Computed values

| compound | space group | system | theory | remark | result |
|---|---|---|---|---|---|
| LaGaAsBi | C2221, #20 | at p = 2 GPa | r²SCAN | - | lattice constant a 4.267 Å; lattice constant b 22.67 Å; lattice constant c 4.292 Å; density 7.880 g/cm³; mean distance to the nearest neighbour 2.852 Å; shortest distance from La to its first shell of neighbours 3.192 Å |
| ScTlF6 | R-3 | on the lattice of InTlF6 | r²SCAN | - | mean electron mass 0.89 electron masses |
| La4IrRh3Au2 | Cm, #8 | +0.75% uniaxial strain parallel to [100] | PBEsol | - | density of states within about 0.2 eV of the Fermi level 0.659 states/eV per atom; energy relative to the unstrained cell 0.328 meV/atom; uniaxial stress, positive in tension 0.499 GPa |
| FeCoPt2Ni2 | P-6m2 | at 2 GPa | PBEsol | - | volume 12.2 Å³ per atom |
| fluorine (F) | I4/m, #87 | at p = 8 GPa | r2SCAN+D3(BJ) | - | change in volume -25.95 % |
| In3NAs2 | Imm2, #44 | - | WC | - | volume 23.7 Å³ per atom |
| Pt7Mn4 | P-1, #2 | - | PET-OMat-S (machine-learned potential) | not the ground state | bulk modulus 153 GPa |
| Cd2HgZnTe4 | Cm | +1.5% shear strain between [001] and [010] | HSE06 | - | theoretical smallest direct gap 1.107 eV; energy relative to the unstrained cell 0.446 meV/atom; shear stress 0.281 GPa |
| W2Cu5Pt7Ni2 | I-42m | - | WC | - | density of states within about 0.4 eV of the Fermi level 0.744 states/eV per atom |
| Pd8TeS | P-4, #81 | [110]–[001] shear strain: +1.5% | r2SCAN+SOC | - | density of states within about 0.2 eV of the Fermi level 0.459 states/eV per atom |
| Ba2SrIrO6 | Fm-3m, #225 | - | HSE06 | - | largest spin moment on one atom 1.724 μB |
| V4S6TeSe | P1, #1 | - | TM | - | density of states within about 0.4 eV of the Fermi level 0.437 states/eV per atom; spin polarisation near the Fermi level -33.38 %; largest spin moment on one atom 0.861 μB |